Computed values

Crystal & Case & Functional & Remark & Result \\
\hline
luzonite-type Ga$_{0.75}$Al$_{0.25}$As & oxygen in an interstitial position (O$_\text{i}$), ordered alloy, elemental reference states for all atomic chemical potentials & r2SCAN with HSE06 band edges & a lower state may be missing; not checked against measurements & formation energy with Fermi level in mid gap -1.56 eV; most stable charge with Fermi level in mid gap 0.00 e \\
bulk CdTe (F-43m) in which 6.25% of the tellurium sites are occupied by chlorine (impurity density 9.0×10²⁰ cm⁻³) & non-SOC calculation, ordered array of charge-neutral dopants, undoped r2SCAN+rVV10 cell parameters & r2SCAN & the same calculation in HSE06 missed its lab check; the sampled k-points may miss some valleys & rise of the absorption edge (undoped host with as many electrons in jellium) 1.258 eV; optical effective mass (undoped host with as many electrons in jellium) 0.367 m_e; unscreened plasma energy (undoped host with as many electrons in jellium) 1.84 eV \\
non-crystalline Ga$_{2}$O$_{3}$ & Ga atom (bonded to 5 O; to 4 O without the defect; 3.87 Å from the defect) at an O vacancy holding one H (charge +1; as H on metal; the missing O was bonded to 3 Ga; nearest metals Ga at 1.6 Å, Ga at 2.8 Å, Ga at 3.0 Å, Ga at 3.1 Å and Ga at 3.3 Å) & HSE06 on r2SCAN geometries & such values missed their lab check; a learned potential made the glass & quadrupole coupling C_Q of ⁷¹Ga 22.3 MHz \\
gaseous CoCl2(thf) & name: dichloro(tetrahydrofuran)cobalt & G0W0@ωB97X-D3(BJ)//ωB97X-D3(BJ) & not checked against measurements & binding energy of occupied level 25 (counted from the highest, with levels of like energy grouped) 15.0 eV; binding energy of occupied level 26 (counted from the highest, with levels of like energy grouped) 15.3 eV; binding energy of occupied level 27 (counted from the highest, with levels of like energy grouped) 15.4 eV; binding energy of occupied level 28 (counted from the highest, with levels of like energy grouped) 16.1 eV; binding energy of occupied level 29 (counted from the highest, with levels of like energy grouped) 16.2 eV; binding energy of occupied level 30 (counted from the highest, with levels of like energy grouped) 18.2 eV \\